Calculated properties

hexagonal wurtzite ZnO with 2.08% anion-site Se doping, stress-free conditions, Zn48O47Se computational cell, concerted polarization reversal of the whole cell via the layered hexagonal geometry
functional: HSE06 on r²SCAN+rVV10 geometries
theoretical bandgap energy (at the transition state): 2.17 eV

monoclinic Hf0.5Zr0.5O2 (P21/c) alloyed with Ga and P at 6.25% and 6.25% of the metal sites, respectively, stress-free, Hf14Zr14Ga2P2O64 SQS supercell, one configuration
functional: HSE06 on r²SCAN+rVV10 geometries
remark: not checked against measurements
theoretical bandgap energy (counting any defect levels): 5.30 eV

perovskite BaZrO3 with 1 substitutional W_Zr and 1 V_Ba in 8 formula units, most stable configuration found, cell and ions fully relaxed, R3m symmetry
functional: r²SCAN+rVV10
remark: not checked against measurements
theoretical bandgap energy: 2.80 eV

Ga-doped monoclinic ZrO2 (P21/c) with Ga on 6.25% of cation sites and charge-compensating vacancies on 1.56% of O sites, epitaxially strained to the (001) plane of the polar phase at +1% biaxial strain, in its own lowest-energy orientation, single Zr30Ga2O63 SQS
functional: HSE06 on r²SCAN+rVV10 geometries
remark: not checked against measurements
theoretical bandgap energy (counting any defect levels): 5.26 eV

TiO2:Bi,Ta (α-PbO2 type, 1 Bi_Ti + 1 Ta_Ti per 16 f.u.), energetically preferred among sampled configurations, mechanically free, P1 structure
functional: HSE06 on r²SCAN+rVV10 geometries
remark: not checked against measurements; the α-PbO2-type cell's phonons weren't tested
theoretical bandgap energy: 2.96 eV

polar orthorhombic Hf0.5Zr0.5O2 (space group 29) with a cation-site Ti fraction of 12.5%, epitaxially strained to the (111) plane of the polar phase at -2% biaxial strain, in its own lowest-energy orientation, single Hf14Zr14Ti4O64 SQS
functional: HSE06 on r²SCAN+rVV10 geometries
remark: not checked against measurements
theoretical bandgap energy (counting any defect levels): 4.70 eV

Gd-doped monoclinic Hf0.75Zr0.25O2 (P21/c) with Gd on 12.5% of cation sites and charge-compensating vacancies on 3.12% of O sites, stress-free, Hf21Zr7Gd4O62 SQS supercell, one configuration
functional: HSE06 on r²SCAN+rVV10 geometries
remark: not checked against measurements; 4f levels left out
theoretical bandgap energy (counting any defect levels): 5.18 eV

wurtzite-structure AlN containing 12.5 at.% lithium and 25 at.% hafnium relative to total cations, stress-free, Al30Hf12Li6N48 SQS supercell, one configuration
functional: HSE06 on r²SCAN+rVV10 geometries
remark: this method missed its lab check
theoretical bandgap energy (counting any defect levels): 2.75 eV

yttrium–silicon co-doped tetragonal ZrO2 (P42/nmc), on 12.5% and 6.25% of cation sites respectively, with 3.12% of O sites vacant as compensation, stress-free, Zr26Y4Si2O62 SQS supercell, one configuration
functional: HSE06 hybrid DFT
remark: not checked against measurements; the tetragonal cell is distorted, and is tetragonal only on average
theoretical bandgap energy (counting any defect levels): 5.62 eV

non-polar orthorhombic (Pbcn) Hf0.75Zr0.25O2 with Si on 3.12% of the cation sites, stress-free, one quasi-random Hf23Zr8SiO64 cell
functional: r²SCAN+rVV10
remark: not checked against measurements
theoretical bandgap energy (counting any defect levels): 4.87 eV

perovskite BaTiO3 with 6 La for Ba and 6 Al for Ti in 8 formula units, one quasi-random cell, stress-free, space group Ama2
functional: r²SCAN+rVV10
remark: not checked against measurements
theoretical bandgap energy: 2.99 eV

polar o-ZrO2 co-doped on the cation sublattice with Ba (3.12%) and W (3.12%), no applied stress, one quasirandom Zr30BaWO64 supercell, lowest-energy route found for polarity inversion of 32 f.u., path unconstrained
functional: HSE06 on r²SCAN+rVV10 geometries
theoretical bandgap energy (at the transition state): 4.40 eV